Simulation summary

PET-MAD-S 1.6 (machine-learned potential) gives ZrTiHf2N4 (I-4m2) a G_VRH of 134.5 GPa, a Young's modulus (Voigt–Reuss–Hill average) of 336.5 GPa, an elastic stiffness coefficient c11 of 519.6 GPa, an elastic stiffness coefficient c12 of 80.68 GPa, an elastic stiffness coefficient c13 of 79.25 GPa and an elastic stiffness coefficient c33 of 511.5 GPa.